First-principles data

Formula & Space group & Case & Theory & Ionisation energy [eV] \\
\hline
AgSnO5P & C2/c & (130) surface plane, top layer 2 O, then 2 O and O, from the bulk band edges & r²SCAN & 6.57 \\
Sr$_3$Ti$_2$O$_5$F$_4$ & I4/mmm & (100) slab, Sr$_3$Ti$_2$O$_5$F$_4$ termination above Sr$_3$Ti$_2$O$_5$F$_4$, from the bulk band edges & HSE & 6.01 \\
Ba$_2$LaTaO$_6$ & P2$_1$/c & (010) slab, O termination above O and Ba$_2$LaTaO$_2$, from the bulk band edges & r²SCAN & 5.73 \\
orthorhombic CaGe$_2$O$_5$ & - & (100) slab, 2 O termination above Ca, from the bulk band edges & HSE & 8.12 \\
BiAlB2O6 & C2 & (10-1) surface plane, top layer O, then O, from the bulk band edges & HSE & 9.24 \\
NaAl$_5$Ti$_2$O$_{12}$ & Pbam & (010) slab, a half-occupied layer of NaAl termination above O, from the bulk band edges & HSE & 6.91 \\
Sc2MoO6 & P42/mnm & (110) surface, ending in O over 2 O, from the bulk band edges & r²SCAN & 7.40 \\
ordered Ga$_{0.25}$Al$_{0.75}$Sb & P$\bar{4}$3m & (110) slab, GaAlSb$_2$ termination above Al$_2$Sb$_2$, from the bulk band edges & HSE & 5.14 \\
LaIr3Si7 & R-3c & (10-11) surface, ending in Si over IrSi, from the bulk band edges & r²SCAN & 4.32 \\
NbFeSb & F-43m & (111) surface, ending in Nb over Fe, from the bulk band edges & HSE & 3.87 \\
Mg6MnO8 & Fm-3m & (100) surface, ending in Mg2MnO4 over O, from the bulk band edges & HSE & 6.87 \\
CaMn4Si5O15 & P-1 & (1-11) surface, ending in O over Mn (out of MnSiO2), O (out of MnO), Mn (out of MnO), SiO2 (out of MnSiO2), O and O, from the bulk band edges & r2SCAN+U & 5.48 \\
half-Heusler TiPtGe & F-43m & (100) surface, ending in half a plane of Pt over TiGe, from the bulk band edges & r²SCAN & 4.79 \\
digallium trisulfide (Ga$_2$S$_3$) & Imm2 & (110) slab, S termination above Ga, from the bulk band edges & HSE & 6.76 \\
ZnInAsTe & R3m & (11$\bar{2}$0) slab, ZnInAsTe termination above ZnInAsTe, from the bulk band edges & HSE & 5.43 \\
CsCuUSe$_3$ & Cmcm & (010) slab, Cs termination above 2 Se, from the bulk band edges & r2SCAN+rVV10 & 2.16 \\